First-principles data

According to PBEsol, the (0 0 1) surface of rocksalt ZrN (9.2-Å-thick slab) has a work function φ of 2.28 eV. In the lab, ZrN (Fm-3m) shows a work function of 3.9 eV.
According to PBEsol, the (100) surface of TaTiRu2 (Pmma) (8.8 Å film) has a work function φ of 4.67 eV.
According to PBE, the (1 1 0) surface of Ru$_2$Pt$_2$NiAl$_5$ (P4mm) (4.4-Å-thick slab) has a work function φ of 4.79 eV.
According to PBEsol, a (110) film of CoNiAl2 (about 8 Å thick, with In for the outermost Al) has a work function φ of 4.28 eV.
According to PBEsol, the (11$\bar{2}$0) surface of FePd (R$\bar{3}$m) (9.3-Å-thick slab) has a work function φ of 4.47 eV.
At the PBE+D4 level, the (11-20) surface of Ag2F (P-3m1) (7.2 Å film) shows a work function φ of 4.41 eV.
According to PBEsol, the (1 0 0) surface of ZrCuSiAs (P4/nmm) (3.6-Å-thick slab) has a work function φ of 4.76 eV.
According to PBEsol, the (1 0 1) surface of Y$_2$BiO$_2$ (I4/mmm) (3.7-Å-thick slab) has a work function φ of 3.47 eV.